At the ωB97M-V//r²SCAN+rVV10 level, an inhibitor layer of trimethoxy(phenyl)silane (bound by SiPh(OMe)3 + H* → SiC8H11O2* + CH4O) on amorphous HfO2 with 6.7 OH per nm² (1.19 nm² cell) (remark: r2SCAN+rVV10 missed its lab check on layers' densities and losses; one patch of a glass that a learned potential made; sensitive to the site) shows a maximum coverage before sites run out or added molecules gain over 1.1 eV less than the first of 2.5 molecules per nm².
At the RPBE//r²SCAN+rVV10 level, an inhibitor layer of 1-hexene (bound by BuCHCH2 → C6H11* + ½ H2) on clean Ru(0001) (lateral cell area: 1.57 nm²) (remark: r2SCAN+rVV10 missed its lab check on layers' densities and losses; the full layer's count is a toss-up) shows a maximum coverage before sites run out or added molecules gain over 1.6 eV less than the first of 4.4 molecules per nm².
According to r²SCAN+rVV10, an inhibitor layer of aniline (bound by aniline + OH* → C6H6N* + H2O) on amorphous SiO2 with 4.1 OH/nm² (lateral cell area: 1.45 nm²) (remark: this method missed its lab check on layers' densities and losses; one patch of a glass that a learned potential made; the full layer is unfavourable at 200 °C and 100 Pa; the slab has a lower form; this layer may not form) has a maximum coverage before sites run out or added molecules gain over 0.5 eV less than the first of 3.4 molecules per nm².
According to RPBE//r²SCAN+rVV10, an inhibitor layer of FC6H4NH2 (bound by FC6H4NH2 → C6H5NF* + ½ H2) on clean W(110) (lateral cell area: 1.48 nm²) (remark: r2SCAN+rVV10 missed its lab check on layers' densities and losses) has a maximum coverage before sites run out or added molecules gain over 2.0 eV less than the first of 2.7 molecules per nm².